DFT results

With PBE0-D3(BJ)//ωB97X-D3(BJ), we obtain for the gas-phase dissociative electron attachment e⁻ + SeCl(OMe) → SeCl⁻ + OCH3 (remark: not checked against measurements) a thermochemical onset at 0 K of -0.15 eV. Calculations on Sn(NMe2)4 adsorbed on α-cristobalite SiO2(101) with 2.4 OSiMe3 and 2.4 OH per nm² (coverage 0.61 per nm², intact) with r²SCAN+rVV10 (remark: one of several forms of this termination; at best metastable, as a reacted form is lower in r2SCAN+rVV10) yield an adsorption-induced deformation energy of the surface of 0.50 eV, an adsorbate distortion energy of 0.23 eV, an adsorbate-surface interaction energy relative to the deformed fragments of -1.58 eV and a ΔEc,nl on adsorption (nonlocal dispersion term) of -0.90 eV. Calculations on the aqueous cleavage of the Si-O bond of Si(OH)3-OSiH3 (a cluster model of SiO2) by water (helped by acetic acid) (3 further explicit waters, etchant at 1 mol/L, associative path) with ωB97M-V/SMD//B3LYP-D4 (remark: this method missed its lab check) yield a gas-phase electronic contribution to ΔG‡ at 25 °C of 12.1 kJ/mol, an implicit-solvent correction to the activation free energy at 25 °C of -2.4 kJ/mol, a zero-point component ΔE_ZPE of the Gibbs activation energy at 25 °C of 5.7 kJ/mol, a ΔH_therm contribution to ΔG‡(25 °C) of -7.2 kJ/mol and an entropy term (-TΔS) of the free energy barrier at 25 °C of 70.1 kJ/mol. With LAK on r²SCAN geometries, we obtain for an O atom (bonded to 2 In and 1 Ga; 2.45 Å from the defect) at interstitial H (charge -1; as a hydroxyl; nearest metals Ga at 2.4 Å, In at 2.5 Å, In at 2.7 Å, In at 2.9 Å and In at 3.1 Å) in glassy InGaZnO₄ (remark: such values missed their lab check; a learned potential made the glass; metals trap two of the electrons, and in HSE06 such forms are almost never as stable as charge +1; includes a lasting rearrangement of the glass) a ¹⁷O C_Q of 5.32 MHz. Calculations on wurtzite-structure Al₀.₇₅Sc₀.₂₅N with 8.33% of its cation sites occupied by La ((0001) film at +3% biaxial strain, one quasi-random Al32Sc12La4N48 cell) with r²SCAN+rVV10 (remark: not checked against measurements) yield a static dielectric constant in the c-plane, strain-clamped of 11.33 and an εzz (static, z ∥ c) at constant strain of 17.10. Calculations on an isolated system of one neutral niobium atom and one neutral antimony atom (lowest electronic state found, head-on collision, by centre-of-mass energy) with scalar-relativistic r²SCAN (remark: not checked against measurements) yield a r_min(E = 1000 eV) of 0.703 Å and a r_min(E = 3000 eV) of 0.500 Å. With r²SCAN+rVV10, we obtain for the reaction RuCpEt(CO)2 → Ru(C5H5)Et(CO)* + CO (RuCpEt(CO)2 = dicarbonyl(cyclopentadienyl)(ethyl)ruthenium) at a full inhibitor layer of acetic acid (bound by AcOH + NH2* → C2H3O2* + NH3; 4.3 per nm²), less one molecule per cell, on amorphous Si3N4 with 4.3 NH2 and 4.3 NH per nm² (1.16 nm² cell) (remark: an unconfirmed saddle; one patch of a glass that a learned potential made; the slab has a lower form) a r‡(Ru–N) for the reacting atoms of 2.71 Å and a r‡(Ru–C) for the reacting atoms of 2.78 Å. Calculations on monoclinic (P21/c) ZrO2 with Ge on 6.25% of the cation sites (clamped to the polar phase's (111) plane at +3% biaxial strain, in its own lowest orientation, one quasi-random Zr30Ge2O64 cell) with r2SCAN (remark: not checked against measurements) yield a smallest pseudocubic lattice constant of 5.007 Å, a second-longest pseudocubic lattice parameter of 5.218 Å and a longest edge of the pseudocubic cell of 5.330 Å. Calculations on a Zn atom (bonded to 4 O at 1.92 to 2.13 Å) in amorphous InGaZnO_x (In/Ga/Zn molar ratio 1/3/2) (defect-free, quenched sample 5) with r²SCAN with semicore states (remark: such values missed their lab check; a learned potential made the glass) yield a C_Q(⁶⁷Zn) of 22.8 MHz. With r2SCAN, we obtain for an O atom (bonded to 1 In and 2 Ga; 2.84 Å from the defect) at an O vacancy holding one H (charge -1; as H on metal; the missing O was bonded to 3 In and 1 Ga; nearest metals Ga at 1.3 Å, In at 1.7 Å, In at 2.6 Å, In at 2.6 Å and In at 3.7 Å) in amorphous In-Ga oxide (In:Ga = 3:1) (remark: such values missed their lab check; a learned potential made the glass; metals trap two of the electrons, and in HSE06 such forms are almost never as stable as charge +1) a ¹⁷O C_Q of 5.70 MHz and an electric field gradient asymmetry parameter of 0.82. Calculations on one additional Al atom in an amorphous borosilicate network with four B atoms per 15 Si atoms (charge +3, Fermi level at mid-gap, mean over cells' lowest sites) with PBEsol on r²SCAN geometries (remark: not checked against measurements; the glass is a bond-switching model) yield a dissolution energy relative to bulk Al of 4.64 eV and an E_sol vs. isolated Al atom of 0.83 eV. With r²SCAN-D4//ωB97X-D3(BJ), we obtain for Br atom loss from gaseous InBr₂I to form InBrI (remark: not checked against measurements) a bond dissociation energy at 0 K of 3.10 eV. With harmonic transition-state theory on rev-vdW-DF2, we obtain for the reaction Ti(CH3CH(CH3)O)2* + H* → Ti(CH3CH(CH3)O)* + CH3CH(CH3)OH* on Si-terminated C49-TiSi2(021) (axes a < c < b) (remark: this method missed its lab check on barriers; the surface itself rearranges; only an estimate, as no saddle converged) a common logarithm of the rate constant of the forward reaction in s⁻¹ per site, at 200 °C and unit coverages of -3.9, a common logarithm of the rate constant of the forward reaction in s⁻¹ per site, at 300 °C and unit coverages of -0.7 and a common logarithm of the rate constant of the forward reaction in s⁻¹ per site, at 400 °C and unit coverages of 1.6. With PBEsol (partly with r²SCAN force constants) + T-matrix, we obtain for Fe_Si in 4H-silicon carbide (4H polytype, hexagonal (h) Si site, neutral) (remark: not checked against measurements; from a small supercell, whose images affect the defect strongly) a ν_res for phonon scattering of 6.5 THz. With PBE0-D3(BJ)//ωB97X-D3(BJ), we obtain for the gas-phase dissociative electron attachment e⁻ + acac → CH3C(O)CHCO + CH3⁻ (parent molecule: the neutral radical of the acetylacetonato ligand) (remark: not checked against measurements) a thermochemical onset at 0 K of 1.36 eV. Calculations on interstitial O₂ in an amorphous In–Ga–Zn oxide with atomic ratio In:Ga:Zn = 2:1:2 (at a site beside a void where it rests at charge 0 as a triplet O2 molecule, with O bonded to no metal, and O bonded to Zn at 2.44 Å) with DD-PBE0 (remark: a learned potential made the glass; not checked against measurements, and a related check on crystals missed; one site in one model; includes a lasting rearrangement of the glass) yield a (0/-2) charge transition level below the CBM of 0.81 eV, a (0/-1) charge transition level below the CBM of 1.09 eV and a (-1/-2) charge transition level below the CBM of 0.54 eV. Calculations on S_Sb in zinc-blende gallium antimonide (in the growth that favours it most, with chemical potentials relative to the elements of -1.13 eV for S and 0 eV for Sb) with r²SCAN+rVV10 with HSE06 band edges (remark: an unsure finite-size correction; not checked against measurements) yield a defect formation energy at the valence band maximum (q = +1) of 0.75 eV, a defect formation energy at the valence band maximum (q = -1) of 2.66 eV and a midgap formation energy of 1.19 eV. Calculations on a Zn atom (bonded to 4 O at 1.90 to 2.09 Å) in amorphous InGaZnO_x (In/Ga/Zn molar ratio 5/1/3) (defect-free, quenched sample 1) with LAK on r²SCAN geometries (remark: such values missed their lab check; a learned potential made the glass) yield a C_Q(⁶⁷Zn) of -28.8 MHz. Calculations on a Ga atom (with a share of the trapped electrons; neighbours O at 1.87, 1.89 and 1.93 Å; nearest metal In at 2.60 Å; 3.46 Å from the defect) at interstitial H (charge -1; as a hydroxyl; nearest metals Ga at 2.4 Å, Ga at 2.4 Å, Ga at 2.5 Å, In at 2.7 Å and In at 2.9 Å) in amorphous InGaZnO_x (In/Ga/Zn molar ratio 1/4/1) with r2SCAN (remark: such values missed their lab check; a learned potential made the glass; metals trap two of the electrons, and in HSE06 such forms are almost never as stable as charge +1; includes a lasting rearrangement of the glass) yield a C_Q (e²qQ/h) of ⁷¹Ga of 20.5 MHz and an electric field gradient asymmetry parameter of 0.51. With r²SCAN + spin-orbit coupling, we obtain for Au₂TiAl (Fm3̄m) (r2SCAN structure) (remark: the lattice has imaginary phonons at 295 K in one or more functionals) a G/A (ballistic) across (001) of 0.528 ×10¹⁵ S/m², a G/A (ballistic) across (110) of 0.545 ×10¹⁵ S/m² and a G/A (ballistic) across (111) of 0.582 ×10¹⁵ S/m². With HSE06, we obtain for polar orthorhombic (Pca21) Hf₀.₅Zr₀.₅O₂ with Ti on 12.5% of the cation sites (stress-free, one quasi-random Hf14Zr14Ti4O64 cell) (remark: not checked against measurements) a computed E_gap (counting any defect levels) of 4.74 eV. With LAK ΔSCF on r²SCAN geometries, we obtain for an O atom (neighbours Ga at 1.85 Å (which has 4 O), In at 2.09 Å (6 O), In at 2.14 Å (5 O)) in non-crystalline In-Ga oxide of metal composition In:Ga = 1:2 (defect-free, quenched sample 1) (remark: not checked against measurements; a learned potential made the glass) a ΔEB(O 1s) with respect to the pristine-film O average of 0.03 eV. Calculations on an isolated slab with 12 metal-atom layers built from bulk P21/c Hf₀.₅Zr₀.₅O₂ in the (110) orientation (Hf and Zr in alternate planes, bare) with r²SCAN+rVV10 (remark: not checked against measurements) yield a tensile surface stress along the 5.27 Å in-plane lattice vector (compression negative) of -2.49 N/m, a surface stress component perpendicular to the 5.27 Å axis (positive in tension) of 1.59 N/m and a magnitude of the surface shear stress along the 5.27 Å cell edge of 0.25 N/m. With PBEsol on r²SCAN geometries, we obtain for Au on N's site in Mo2N (I41/amd) (rich limits set by the pure elements or spontaneous vacancies, ignoring other compounds) (remark: not checked against measurements; the host's order may not be its lowest; the perfect host can distort, which makes this less sure) a heat of solution of bulk gold at the Mo-rich limit of 6.94 eV and a heat of solution of bulk gold at the N-rich limit of 7.53 eV.